Computed values

Crystal, Symmetry, experimental value, Theory, Result
Ni2PbGe, Pbcm, -, r²SCAN, D_calc 10.32 g/cc; energy relative to the most stable decomposition products 118 meV per atom; E_coh 4.08 eV/atom; density of states at the Fermi level 0.58 per eV per atom
inverse spinel nickel ferrite, No. 74, "NiFe2O4 (trevorite, Fd-3m): density 5.37 g/cm³ (X-ray)", r2SCAN+U, D_calc 5.34 g/cc; energy relative to the most stable decomposition products -29 meV per atom
BaAgP, No. 194, -, r²SCAN, D_calc 5.84 g/cc; energy relative to the most stable decomposition products -64 meV per atom; E_coh 3.65 eV/atom
tin(II) tetrachloroaluminate, No. 15, -, r2SCAN+rVV10, D_calc 2.49 g/cc; energy relative to the most stable decomposition products 10 meV per atom; E_coh 3.62 eV/atom
Th3B2N3, No. 65, -, r2SCAN+rVV10, D_calc 10.96 g/cc; energy relative to the most stable decomposition products 22 meV per atom; E_coh 7.23 eV/atom; density of states at the Fermi level 0.32 per eV per atom
Ca2Pt12Si7, No. 147, -, r²SCAN, D_calc 13.11 g/cc; energy relative to the most stable decomposition products 20 meV per atom; E_coh 5.89 eV/atom; density of states at the Fermi level 0.39 per eV per atom
ZrSnTe4, No. 36, -, r2SCAN+rVV10, D_calc 6.23 g/cc; energy relative to the most stable decomposition products 5 meV per atom; E_coh 3.89 eV/atom
Sn4S5, No. 12, -, r²SCAN, D_calc 4.47 g/cc; energy relative to the most stable decomposition products 31 meV per atom; E_coh 3.55 eV/atom
NaCl-type mercury polonide, -, density 11.1 g/cm³ (halite type), r²SCAN, D_calc 11.13 g/cc; energy relative to the most stable decomposition products 85 meV per atom; E_coh 1.30 eV/atom; density of states at the Fermi level 0.63 per eV per atom
Nb6NiRh, No. 200, -, r²SCAN, D_calc 8.95 g/cc; energy relative to the most stable decomposition products 33 meV per atom; E_coh 6.28 eV/atom; density of states at the Fermi level 0.76 per eV per atom
TmMgGa, No. 189, -, r2SCAN+rVV10, D_calc 6.82 g/cc; energy relative to the most stable decomposition products -35 meV per atom; density of states at the Fermi level 0.11 per eV per atom
K2LiVO4, No. 12, -, r²SCAN, D_calc 2.76 g/cc; energy relative to the most stable decomposition products -13 meV per atom; E_coh 4.86 eV/atom